First-principles data

HSE06 ΔSCF on r2SCAN+rVV10 geometries run on HfO2(-111) (monoclinic, fluorinated, F coverage 18.3 nm⁻²), surface Hf atom (bonded to 4 F and O, and to 2 N of the adsorbate; 0.4 Å above the adsorbate-free surface's top heavy atom) beside intact adsorbed Ta(NMe2)5, adsorption density 0.76 nm⁻² (remark: its lab check passed, but had no case like this; the surface is metastable, as it has a lower form; a bond of the surface opens; less sure for a transition metal in a compound) finished: core-level Hf 4f7/2 binding-energy shift (relative to the substrate's own line) = 0.76 eV